Simulation summary

amorphous InGaZnO4, O atom (bonded to 3 In and 1 Ga; 3.70 Å from the defect) at interstitial H (charge -1; as a hydroxyl; nearest metals Ga at 2.5 Å, Ga at 2.7 Å, In at 2.7 Å, Zn at 2.7 Å and Ga at 2.8 Å) / HSE06 on r2SCAN geometries (remark: such values missed their lab check; a learned potential made the glass; it may ionize in a larger cell; metals trap two of the electrons, and in HSE06 such forms are almost never as stable as charge +1; includes a lasting rearrangement of the glass) / quadrupole coupling C_Q of ¹⁷O 2.78 MHz